DFT-r2SCAN gives IrSnSe4 in C2/m a N(E) within ~0.2 eV of EF of 0.621 states/eV per atom.

r2SCAN+rVV10 gives Te2O2I7Br in P1 a ΔHf of -0.49 eV/atom.